DFT results

At the LC-ωPBE-D3(BJ)/SMD//B3LYP-D4 level, the HF-facilitated splitting of the Si–N linkage of Si(OH)3-NHSiH3 (a molecular model of silicon nitride) by water in aqueous media (associative pathway, 3 additional explicit waters, etchant concentration 1 mol/L) (remark: this method missed its lab check; the change with temperature is unreliable; ωB97M-V's Si-N barriers are far below those from measured etch rates) shows a log10 of the pseudo-first-order Eyring rate constant per bond in s⁻¹ at 80 °C and 1 mol/L etchant of 3.4.